With r2SCAN+rVV10, we obtain for Fr4H3F [Pm-3m] a cell volume per atom of 31.0 Å^3/atom.

Calculations on Na3Ni2SnO6 [P-1] with r2SCAN+U yield an electron effective mass along [110] of 1.4 m_e, an electron mass 28° off the [1−11] direction of 14 m_e and an electron mass 12° off the [1−1−1] direction of 37 m_e.

With r2SCAN meta-GGA, we obtain for HfNi6Al6 [Immm] an absolute value of the spin moment μS at the Ni site (SOC included) of 0.15 μB and a net spin moment μS from a spin-orbit calculation of 0.89 μB per formula unit.

Calculations on NaMnCrF6 [P321] with r2SCAN+U yield a ΔEf of -3.05 eV per atom.

Calculations on Rb2CuVI6 [C2] with r2SCAN+U+rVV10 yield a volume magnetization μ0M of 0.064 T.

With r2SCAN meta-GGA, we obtain for Rb3LiCe2O6 [C2/m] an electron effective mass me* along the a direction of 16 m_e and an electron effective mass me* along the b direction of 16 m_e.

Calculations on Ba6As2NBr3 [C2/m] with r2SCAN+rVV10 yield a VB1–VB2 splitting of 0.00 eV.

Calculations on Ta2Sb2S7 [Imm2] with r2SCAN+rVV10 yield a bulk-to-shear modulus ratio of 1.16, a longitudinal wave speed cL of 3.33 km s⁻¹, a transverse elastic wave velocity vt of 2.11 km s⁻¹, a Debye-averaged speed of sound of 2.32 km s⁻¹, a Debye characteristic temperature of 235 K and a minimum lattice thermal conductivity of 0.49 W/m-K.

Calculations on La3Zn2Al7 [R-3m] with r2SCAN meta-GGA yield a compression modulus of 76 GPa.

With r2SCAN meta-GGA, we obtain for Sr2NiCu3Sn4 [P-4m2] a nearest-neighbour Cu–Sn distance of 2.58 Å, a nearest-neighbour Ni–Sn distance of 2.58 Å and a nearest-neighbour Sr–Ni distance of 3.41 Å.

With r2SCAN+U, we obtain for Ag3MnF8 [R-3] a compression modulus of 66 GPa.

With r2SCAN meta-GGA, we obtain for Bi2Cu2ZrO4S2 [I4/mmm] a pressure derivative of the band gap of 31.7 meV/GPa, a calculated hydrostatic deformation potential of the gap (dE_g/dlnV) of -3.76 eV, a calculated V(∂Eg^dir/∂V) of -6.02 eV and a K of 119 GPa.

Calculations on KNa3RuO5 [C2/m] with r2SCAN meta-GGA yield a splitting between the top valence band and the next same-spin band of 0.00 eV.

Calculations on Pd3Se4 [R-3m] with r2SCAN+rVV10 yield a L* (CIELAB colour) of 88, an a* (CIELAB colour) of -1, a CIE b* of 4 and a chroma in the CIE L*a*b* colour space of 4.

Calculations on Pt9SnSb2 [P2/m] with r2SCAN meta-GGA yield a L* (CIELAB colour) of 82, an a* (CIELAB colour) of -2, a CIE b* of 2 and a chroma in the CIE L*a*b* colour space of 3.

With r2SCAN meta-GGA, we obtain for K3Na2AlF9 [P-3m1] a current spin polarisation P of -100 %.

Calculations on Zr4CO [P2/m] with r2SCAN meta-GGA yield an interband ε2 averaged over 800–2500 nm of 26.

With r2SCAN meta-GGA, we obtain for Sc2Rh12P7 [P-6] an interband contribution to ε2 at 3 eV of 15 and an interband contribution to ε2 at 5 eV of 9.4.

Calculations on Sc6As2TeS3 [C2/m] with r2SCAN meta-GGA yield a ρλ product along the least favorable axis of 29.0 ×10⁻¹⁶ Ω m².

Calculations on K3Ag(SCN)4 [P21/c] with r2SCAN shifted to the HSE06 gap yield a lowest photon energy with direct absorption coefficient α_dir ≥ 1 μm⁻¹ of 4.97 eV, a calculated onset energy in excess of the band gap Eg of 0.13 eV, a lowest photon energy with direct absorption coefficient α_dir ≥ 10 μm⁻¹ of 5.10 eV, an α_dir(589 nm) of 0.00 per μm and a theoretical maximum power conversion efficiency of a 0.5 μm thick solar cell from direct absorption of 0.0 %.

With r2SCAN meta-GGA, we obtain for Mg2PtAu [P4/mmm] a nearest-neighbour Mg–Pt distance of 2.73 Å and a nearest-neighbour Mg–Au distance of 2.84 Å.

Calculations on BaNd2Mn2O7 [I4/mmm] with r2SCAN+U yield a real part of the dielectric function at 633 nm of 1.6 and an imaginary dielectric function ε2(633 nm) of 2.7.

With r2SCAN+rVV10, we obtain for Tl2NpBr6 [P-31m] an EFG Vzz (Tl) of 5.28 ×10²¹ V/m², an EFG asymmetry parameter η at the Tl site of 0.00, an EFG Vzz (Br) of 8.28 ×10²¹ V/m², an EFG asymmetry parameter η at the Br site of 0.15, a magnitude of the Br quadrupole coupling constant of 61.8 MHz and a highest Br NQR frequency of 31.0 MHz.

With HSE06 hybrid DFT, we obtain for KLi2MnBr6 [P-1] a largest sphere-integrated Mn moment magnitude of 3.98 μB.